Simulation summary

According to DFT (PBEsol), the (110) surface of LiBi (P4/mmm) (16.5 Å film) has a work function of 3.85 eV. According to DFT-LDA, the (100) surface plane of ZnCu₂Y (Pnma) (film thickness 6.8 Å) has a work function of 4.05 eV. At the HSE06 hybrid DFT level, the (101) surface plane of Al₄Cr₂Zr (I4/mmm) (film thickness 3.9 Å) shows a work function of 4.46 eV. At the HISS level, the (110) surface plane of InAu₅Ca₄ (P4/mmm) (film thickness 7.6 Å) shows a work function of 3.18 eV. At the MS0 level, a thin (110)-oriented layer of AlGaGe (around 11 Å in thickness, indices relative to the ordered structure's axes, outermost Al exchanged for In) shows a work function of 4.21 eV. At the r2SCAN meta-GGA level, the (001) surface plane of Ru₄YP₂ (P4₂/mnm) (film thickness 3.7 Å) shows a work function of 4.23 eV. At the DFT (PBEsol) level, the (100) surface plane of Ni₂Pt₄Fe₃ (C2/m) (film thickness 7.8 Å) shows a work function of 4.77 eV. According to HSE06 hybrid DFT, a (001) film of La3Ga2Ge4 (about 8 Å thick (on the ordered crystal's own axes)) has a work function of 4.01 eV. At the r²SCAN+SOC level, the (100) surface plane of GaCu₂LaGe (P4/nmm) (film thickness 8.4 Å) shows a work function of 3.99 eV. According to DFT (PBEsol), the (101̄0) surface plane of Al₃NiSc₃Si₂ (P6̄2m) (film thickness 17.0 Å) has a work function of 3.46 eV. According to HSE06 hybrid DFT, a thin (001)-oriented layer of In₈Mg (ca. 10 Å thick, outermost indium exchanged for aluminum) has a work function of 4.09 eV. According to r2SCAN meta-GGA, a thin (010)-oriented layer of Al₃CuRu₂ (~12 Å slab cut parallel to {110} of the cubic parent structure, with Co occupying the outermost Ru sites) (remark: doubtful) has a work function of 4.72 eV. At the DFT (PBEsol) level, the (010) surface of MnBiO4 (Cmmm) (13.5 Å film) shows a work function of 5.67 eV. According to HSE06 hybrid DFT, the (010) surface plane of Zn₅Au (P2₁/m) (film thickness 12.0 Å) has a work function of 3.94 eV. At the r2SCAN meta-GGA level, the (001) surface plane of PtYbGe (Pnma) (film thickness 7.4 Å) shows a work function of 3.06 eV. At the optB88-vdW level, the (001) surface of TaSn (P213) (10.8 Å film) shows a work function of 4.31 eV.